pristine RuAl (110) facet, surface Ru atom (bonded to 6 Al and 4 Ru, and to 2 C of the adsorbate; 0.2 Å above the adsorbate-free surface's top heavy atom; one of 2 alike) beside reacted Mo(CO)6 (split into C5MoO5 (on Al and Ru) and CO (on Al and Ru)), θ = 1.00 nm⁻²
functional: r2SCAN ΔSCF on r2SCAN+rVV10 geometries
remark: its lab check passed, but had no case like this; other products may be lower
Ru 3d5/2 relative binding energy (substrate line set to zero): 0.45 eV
Ru 3d5/2 XPS shift due to initial-state effects, measured from the substrate's own peak: 0.47 eV
screening component of the substrate-referenced ruthenium 3d5/2 binding-energy shift: -0.02 eV